Simulation summary

crystal; case; functional; remark; result
W5 cluster on Al(111); most stable cluster geometry obtained, surface reaction not included; r2SCAN+rVV10; "this method missed its lab check; rests on an intact structure that is metastable against reacting with the surface"; "binding energy per atom relative to isolated adatoms (positive = bound) 2.12 eV; detachment energy of one atom to an isolated adatom 2.68 eV; energy per atom above the bulk-metal reference 2.58 eV; per-atom atomization energy of the supported cluster, to free atoms and the bare surface 5.77 eV"
low-density a-InGaZnO4 (ρ = 5.53 g/cm³); Zn atom (bonded to 4 O at 1.89 to 2.07 Å), melt-quench model no. 5, without defects; r2SCAN with semicore states; "such values missed their lab check; a learned potential made the glass"; nuclear quadrupole coupling constant C_Q of ⁶⁷Zn -20.1 MHz
Si; nearest-neighbor Zn_Si–O_i pair, charge 0, C2v symmetry, local vibrational mode: the only one; HSE06 at r2SCAN's lattice; -; harmonic vibrational frequency (64-site supercell, single k-point) 765 cm⁻¹
V_O in a-In-Zn-O (In:Zn = 1:2); 26 sampled electron trap sites, E_F at the CBM; DD-PBE0; "a learned potential made the glass; not checked against measurements"; "sites stable in the 0 charge state, as a share of all sites 62 %; sites stable in the +2 charge state, as a share of all sites 38 %"